{"formula": "gas-phase dissociation Bi(vinyl)3 → Bi(vinyl)2 + C2H3", "xc": "r²SCAN-D4//ωB97X-D3(BJ)", "remark": "not checked against measurements", "BDE(0 K) [eV]": 2.13}
{"formula": "dissociation of AlH(OH2) into Al(OH2) and H in the gas phase", "xc": "CCSD(T)//ωB97X-D3(BJ)", "remark": "not checked against measurements; a structure keeps a stray imaginary mode", "BDE(0 K) [eV]": 3.11}
{"formula": "gas-phase dissociation Al(tBu)2 → Al(tBu) + tBu", "xc": "B2GP-PLYP-D3(BJ)//ωB97X-D3(BJ)", "remark": "not checked against measurements", "BDE(0 K) [eV]": 1.33}
{"formula": "the gas-phase dissociation Nb(OMe) → Nb + OCH3", "xc": "r²SCAN-D4//ωB97X-D3(BJ)", "remark": "not checked against measurements", "BDE(0 K) [eV]": 4.07}
{"formula": "Si(NCO)4(g) dissociating to Si(NCO)3(g) and NCO(g)", "xc": "r²SCAN-D4//ωB97X-D3(BJ)", "remark": "not checked against measurements", "BDE(0 K) [eV]": 5.07}
{"formula": "gas-phase dissociation HfCl(OEt) → Hf(OEt) + Cl", "xc": "ωB97M-V//ωB97X-D3(BJ)", "remark": "not checked against measurements; the spin-orbit correction may lower a closed shell slightly too much", "BDE(0 K) [eV]": 5.25}
{"formula": "dissociation of InH2Br into InH2 and Br in the gas phase", "xc": "PBE0-D3(BJ)//ωB97X-D3(BJ)", "remark": "not checked against measurements", "BDE(0 K) [eV]": 3.65}
{"formula": "the gas-phase dissociation TaCl2 → TaCl + Cl", "xc": "PBE0-D3(BJ)//ωB97X-D3(BJ)", "remark": "not checked against measurements; includes a large, rough spin-orbit shift; a ground state's spin is unsure", "BDE(0 K) [eV]": 5.28}